compound, symmetry, case, theory, remark, result
TiNbRu2, C2/m, -, r2SCAN meta-GGA, -, density of states within about 0.4 eV of the Fermi level 1.080 states/eV per atom
SrCaZn4Bi4, C2/m, -, HSE12s, -, density of states within about 0.4 eV of the Fermi level 0.049 states/eV per atom; energy of mixing from CaZn2Bi2 and SrZn2Bi2 in the P-3m1 structure 2.682 meV/atom
Li2Ni4As3P, Amm2, -, DFT-LDA, -, density of states within about 0.4 eV of the Fermi level 0.548 states/eV per atom
Ru3RhSn8, P422, ε_biax = +2% in the (100) plane, r2SCAN meta-GGA, -, "density of states within about 0.4 eV of the Fermi level 0.533 states/eV per atom; energy relative to the unstrained cell 11.22 meV/atom; mean in-plane stress, positive in tension 4.365 GPa"
Cu3Au-type TiPt3, -, -, HSE06 hybrid DFT, -, density of states within about 0.4 eV of the Fermi level 0.333 states/eV per atom
VNi2, I4/mmm, -, DFT (PBEsol), doubtful: it relaxed to a cell whose proportions differ from the given one's by over 8%, density of states within about 0.4 eV of the Fermi level 0.796 states/eV per atom; highest zone-centre vibration of the computed cell 294.9 cm⁻¹
Cs2KRbO4Cl2, Cm, -, DFT (PBEsol), "doubtful: the average over energy may be far from the value at the Fermi level itself, and can even change the other way", density of states within about 0.4 eV of the Fermi level 1.049 states/eV per atom
Mo3Co, Pm-3n, -, MS1, -, density of states within about 0.4 eV of the Fermi level 0.819 states/eV per atom; spin polarisation near the Fermi level -17.85 %; largest spin moment on one atom 1.560 μB